First-principles data

When gaseous ScEtCl2 (name: dichloro(ethyl)scandium) is calculated with ωB97M-V//ωB97X-D3(BJ), the Sc 3d contribution to the orbital occupied by the extra electron in the rearranged anion is 59 %, the Sc 4s contribution to the orbital occupied by the extra electron in the rearranged anion is 26 %, the fraction of the rearranged anion's excess-electron orbital lying outside the occupied free-atom shells is 15 % and the √⟨r²⟩ for the orbital holding the added electron in the rearranged anion is 1.7 Å.